Calculations on the band of the twist of CH2 bonded to C and Mo (mixed with the rock of CH3 bonded to C; one mode per cell) at the reacting site after the step O-MoCl4* + AlEt3 → O-MoEtCl3* + AlEt2Cl (earlier: MoCl5 binds at O-H and loses Cl as HCl) on SiO2(101) (α-cristobalite, 4.9 single silanols/nm²) (1.6 nm² cell) with r2SCAN+rVV10 (remark: such values missed their lab check in r2SCAN+rVV10; the product may have lower forms) yield a ν̃_harm of 903 cm-1 and a harmonic band position after H → D exchange of 647 cm-1.